Calculated properties

With r2SCAN, we obtain for a (110) slab of intermetallic V2WMo (F-43m) (slab: large) an adsorption energy of S by r2SCAN of -3.44 eV and an adsorption energy of H less that of S by r2SCAN of 2.36 eV. With r2SCAN, we obtain for a (11-20) slab of intermetallic TiPtGa (P63/mmc) (slab: large) an adsorption energy of S by r2SCAN of -2.553 eV. Calculations on a (211) slab of ruthenium iridium oxide (RuIr3O8) (Immm) (slab: large) with r2SCAN yield an adsorption energy of S by r2SCAN of -0.36 eV. With r2SCAN, we obtain for the (0001) surface of Nb2Be3Al (P63/mmc) (slab: large) an adsorption energy of S by r2SCAN of -2.76 eV.